Calculated properties

* post-reaction complex for the gas-phase ligand metathesis IrH3F3 + AlH3 → IrH4F2 + AlH2F, 2S + 1 = 4: r2SCAN-D4//ωB97X-D3(BJ) (remark: not checked against measurements; a species has a lower, rearranged form; strong spin-orbit coupling is left out; a species is a high-lying quartet, not what would really form) enthalpy at 298 K relative to the separated reactants -422.2 kJ/mol
* bare TiN(100), surface N atom (bonded to 5 Ti, and to Si of the adsorbate; 0.2 Å above the adsorbate-free surface's top heavy atom) beside the adsorbed product of the step SiH2(NHtBu)2 → SiH2(NHtBu)* + NHtBu*, coverage 0.86 per nm²: PBEsol ΔSCF on r2SCAN+rVV10 geometries (remark: its lab check passed, but had no case like this; the program warned about the relaxation's electronic state; the product may have lower forms) core-level N 1s binding energy (from the Fermi level, calibrated to one measured line) 397.90 eV, core-level N 1s binding-energy shift (relative to the substrate's own line) 0.47 eV
* 16-formula-unit rock-salt MgO cell with 1 Zr on the Mg sublattice and 1 empty Mg site, lowest-energy ordering found, stress-free, I4/mmm symmetry, pseudocubic a ≤ b ≤ c, single-domain clamped crystal at 0 K: r2SCAN+rVV10 with PBEsol's Born charges and ε∞ (remark: not checked against measurements; r2SCAN+rVV10 misses the rise in permittivity seen in real (Be,Mg)O films) permittivity between fields of ±1 MV/cm (along c) 11.5, polarization induced by 1 MV/cm (along c) 0.93 μC/cm², energy density stored at 1 MV/cm (along c) 0.46 J/cm³
* the aqueous cleavage of the Si-N bond of SiF3-NHCH3 (a cluster model of SiCN) by OH⁻, 3 further explicit waters, etchant at 1 mol/L, associative path: r2SCAN-D4/SMD//B3LYP-D4 (remark: this method missed its lab check; in ωB97M-V/SMD it lies below a neighboring minimum, so is no barrier from that side) Gibbs energy of the second transition state relative to the separated reactants (2 H transfers, 25 °C) -0.9 kJ/mol
* SiO2 on the polar faces of GaN, N atom (bonded to 1 Si at 1.69 Å and 3 Ga at 1.98 to 2.04 Å; bonded to the added Si; 1.5 Å into the GaN from the interface at the Ga face (0001) of GaN) at a Ga dangling bond (backed by three N) with Si in place of the Ga (charge +2; 1.3 Å into the GaN from the interface at the Ga face (0001) of GaN) in a stack: HSE06 ΔSCF (remark: atoms' shifts narrowly missed their lab check; one small model of the interface) core-level N 1s binding-energy shift (relative to the mean line inside the GaN without the defect) 1.50 eV
* OH on Si-terminated Mo3Si(110) with 17.7 O atoms per nm² preadsorbed, in-plane cell area 1.35 nm²: r2SCAN+rVV10//rev-vdW-DF2 (remark: the same calculation in rev-vdW-DF2 missed its lab check on clean surfaces; the surface itself rearranges; the layer rearranges into a lower form than its reference; the layer has a lower arrangement that the search missed; may include a further rebuilding of the surface) formation energy (against H2O(g) and H2(g)) -3.08 eV, change in adsorption energy from the clean surface (positive if weaker) -2.25 eV
* 3C-silicon carbide (F-43m), interstitial oxygen atom (O_i), uncharged: r2SCAN + T-matrix (remark: not checked against measurements; rough, as an atom is too loosely held to be harmonic) lowest resonant phonon-scattering frequency (sharp or broad, from the scattering phase shifts) 0.82 THz
* low-quartz SiO2 (0001) surface capped with F at 9.7 atoms per nm², etch step (*O)2SiF2 + HF(g) + H2O(g) → (*O)SiF3 + *OH + H2O(g) (HF breaking the Si-O back bond, with H2O as the proton's relay), simulation cell of 1.44 nm²: rev-vdW-DF2//r2SCAN+rVV10 (remark: not checked against measurements; a state may be no true minimum) reaction energy (from the separated reactants to the separated products) 0.06 eV
* gallium nitride (GaN), complex of gallium-site boron and gallium-site beryllium (BGa–BeGa), charge 0, Cs symmetry, atom: the defect's B, with 4 N as neighbours: DFT (r2SCAN) on-site force constant (stiffest axis, with all other atoms held) 19.1 eV/Å², on-site force constant (middle axis, with all other atoms held) 16.2 eV/Å², on-site force constant (softest axis, with all other atoms held) 13.2 eV/Å²
* hexagonal AlN (P63mc) in which O substitutes for 1.39% of the N (dopant concentration 6.7×10²⁰ cm⁻³), neutral dopants on a regular lattice, r2SCAN cell of the dopant-free crystal, SOC off: LAK on r2SCAN geometries (remark: not checked against measurements) dopant scattering potential for electrons (rms matrix element times cell volume, between states 0.42 Å⁻¹ apart and 0.50 eV from the band edge) 270 eV Å³
* the reaction HCOOH* → CHOH* + O* on Mo(321) precovered with 1.8 acac per nm², 1.67 nm² cell, acac: acetylacetonate: harmonic transition-state theory on RPBE//rev-vdW-DF2 (remark: the layer has a lower arrangement that the search missed) log10 of the forward rate constant in s⁻¹ (200 °C) 3.1, log10 of the forward rate constant in s⁻¹ (300 °C) 4.8, log10 of the forward rate constant in s⁻¹ (400 °C) 6.0, log10 of the backward rate constant in s⁻¹ (300 °C, per site at unit coverages) -4.6
* 5 MoI4(g) + 3 SiCl4(g) + 6 H2(g) → Mo5Si3(s) + 10 I2(g) + 12 HCl(g): CCSD(T) with measured sublimation enthalpies and rev-vdW-DF2's formation energy of the solid reaction enthalpy at 298 K 7.83 eV
* F-terminated β-Ga2O3(010) (11.6 F/nm²), ligand transfer F* + SiBr(CH3)3 → Br* + SiF(CH3)3, which hands Br to a top Ga atom (originally bonded to 3 F and 2 O), surface area of 1.37 nm² per cell: RPBE//r2SCAN+rVV10 (remark: r2SCAN+rVV10 missed its lab check on barriers; the surface is metastable, as it has a lower form) activation barrier (from the adsorbed state) 0.45 eV, transition-state energy (relative to the separated reactants) 0.65 eV, reverse barrier (from the adsorbed products) 0.78 eV
* amorphous Ga-Zn oxide (Ga:Zn = 2:1), O atom (bonded to 2 Ga and 1 Zn; 1.99 Å from the defect) at interstitial H (charge +1; as a hydroxyl; nearest metals Ga at 2.3 Å, Ga at 2.6 Å, Ga at 2.7 Å, Ga at 3.1 Å and Ga at 3.3 Å): HSE06 on r2SCAN geometries (remark: such values missed their lab check; a learned potential made the glass; includes a lasting rearrangement of the glass) quadrupole coupling C_Q of ¹⁷O 4.35 MHz
* V_In near the Al2O3/In-terminated InP(001) interface, distance into InP from interface 1 of 3.5 Å, interface 1 being the upper (001) face of InP with cation termination, against Al2O3, neighbours 4 P: hybrid DFT (HSE06) (remark: one site in one model; one charge is only metastable; the defect moves or rebonds away from this site; this method missed its lab check; includes rebonding) vertical level above valence band of InP (charge +1 to 0) 1.77 eV, relaxation energy after the vertical transition (charge +1 to 0) 0.41 eV, vertical level above valence band of InP (charge 0 to +1) 0.58 eV, relaxation energy after the vertical transition (charge 0 to +1) 0.78 eV, mass-weighted displacement ΔQ between the charge states (+1/0) 15.0 amu^½ Å
* initially bare α-Al2O3(0001), then modified (O replaced by 2 F: 5.1 per nm²), recoil ejection of AlF from the surface, kick along the outward normal to the group AlF as a whole, which has 2 Al-O and 2 Al-F bonds to the surface and whose Al lies 1.15 Å below the highest atom, 1.37 nm² cell at 0 K, one trajectory after a recoil of 7.644 eV, the departing fragment being the kicked atoms with any ligands that hung on them, less any that have broken away: r2SCAN molecular dynamics (remark: may be off, as the trajectory didn't conserve energy well) force pulling the departing fragment back (at 9.29 fs) 4.49 eV/Å, force pulling the departing fragment back (at 21.17 fs) 4.68 eV/Å, force pulling the departing fragment back (at 35.74 fs) 3.85 eV/Å, force pulling the departing fragment back (at 63.8 fs) 0.34 eV/Å, force pulling the departing fragment back (at 102.75 fs) -1.55 eV/Å, force pulling the departing fragment back (at 141.75 fs) 1.06 eV/Å
* aqueous cleavage of the Si-N bond of Si(NHSiH3)(NH2)2-NHSiH3 (a cluster model of silicon nitride) by the HO2⁻ anion with its O-O bond intact, 3 additional explicit water molecules, 1 M etchant, associative pathway, not the lowest path found: PBE0-D3(BJ)/SMD//B3LYP-D4 (remark: this method missed its lab check; ωB97M-V's Si-N barriers are far below those from measured etch rates) Gibbs energy barrier at 25 °C (largest rise from the reactants or any minimum reached first) 60.1 kJ/mol
* monoclinic hafnium oxide, complex of oxygen-site nitrogen and hafnium-site yttrium (NO–YHf), minimum-energy configuration at every charge state: DFT (r2SCAN) (remark: the supercell may bias an open shell's anisotropy; not checked against measurements) lowest principal value of the elastic dipole (positive if it expands the crystal) (charge +3, Fermi level at the valence band top) 10.5 eV, middle principal value of the elastic dipole (positive if it expands the crystal) (charge +3, Fermi level at the valence band top) 18.9 eV, highest principal value of the elastic dipole (positive if it expands the crystal) (charge +3, Fermi level at the valence band top) 23.3 eV
* superlattice of alternating (001) layers of anatase TiO2 and ZrO2, 2 then 1 cation planes, unstressed, s.g. C2/c, ideal-anatase setting with a ≤ b, monodomain, 0 K, at constant strain: DFT (LDA) (remark: the same calculation in r2SCAN+rVV10 missed its lab check; one mode may be slightly unstable) lowest principal static permittivity 19.2, middle principal static permittivity 46.2, highest principal static permittivity 54.4
* 4H-SiC(11-20) with an adlayer of H, neutral Ga atom on Si's site, in-plane supercell area of 1.07 nm²: RPBE//r2SCAN+rVV10 (remark: r2SCAN+rVV10 missed its lab check) segregation energy from the fifth atomic layer to the top atomic layer (negative if favourable) 0.13 eV, segregation energy from the fifth atomic layer to the second atomic layer (negative if favourable) 0.06 eV, segregation energy from the fifth atomic layer to the third atomic layer (negative if favourable) -0.01 eV, segregation energy from the fifth atomic layer to the fourth atomic layer (negative if favourable) 0.00 eV, segregation energy from the fifth atomic layer to the top atomic layer, with that site's H gone to the gas as ½ H2 (negative if favourable) -1.00 eV
* amorphous gallium zinc oxide with an atomic Ga:Zn ratio of 1:2, Zn atom (bonded to 4 O; 3.68 Å from the defect) at an O vacancy holding one H (charge -1; as H on metal; the missing O was bonded to 1 Ga and 2 Zn; nearest metals Zn at 1.3 Å, Zn at 2.0 Å, Ga at 2.7 Å, Ga at 3.2 Å and Ga at 3.4 Å): DFT (r2SCAN) (remark: such values missed their lab check; a learned potential made the glass; metals trap two of the electrons, and in HSE06 such forms are almost never as stable as charge +1) quadrupole coupling C_Q of ⁶⁷Zn 19.6 MHz, field-gradient asymmetry η 0.52
* reaction chd* → cyclo[CH2CHCHCHCHCH]* + H* on Ir(111) precovered with 1.9 (MeCp) per nm², 1.61 nm² cell, chd: 1,3-cyclohexadiene: rev-vdW-DF2 (remark: this method missed its lab check on clean surfaces' barriers) activation barrier from the adsorbed reactant 0.64 eV
* amorphous In-Zn oxide (In:Zn = 1:1), Zn atom (bonded to 4 O; 3.74 Å from the defect) at an O vacancy (charge +2; the missing O was bonded to 1 In and 2 Zn; nearest metals Zn at 2.0 Å, In at 2.1 Å, Zn at 2.4 Å, Zn at 3.4 Å and Zn at 3.4 Å): DFT (r2SCAN) (remark: not checked against measurements; a learned potential made the glass; includes a lasting rearrangement of the glass; without the cell's charged background, about 0.2 eV higher per unit of positive charge; with the core hole its sign may differ) initial-state Zn 1s binding-energy shift (relative to its element's mean in the defect-free film) 0.20 eV, initial-state Zn 1s binding-energy shift (relative to the same atom without the defect) 0.13 eV
* nitrogen substituting for oxygen in amorphous indium gallium zinc oxide (In:Ga:Zn = 2:1:3), O site, pre-substitution d(O–Ga) = 1.86 Å, d(O–Zn) = 1.95 Å, d(O–Ga) = 1.95 Å: HSE06 (relaxed in HSE06) (remark: a learned potential made the glass; not checked against measurements, and a related check on crystals missed; the RPA puts such levels lower in energy; one site in one model; the glass itself moved as HSE06 relaxed it) transition level below conduction band (+1/-1) 0.53 eV